{"compound": "O2 Sn1", "space_group": "P4_2/mnm", "system": "rutile-type structure, shear on (010) along [001], other stresses relaxed", "method": "r²SCAN", "shortest Sn–O bond length at peak stress among bonds present in the unstrained crystal [angstrom]": 1.93, "longest Sn-O distance at maximum stress among pairs that are neighbours in the undeformed lattice [angstrom]": 2.27}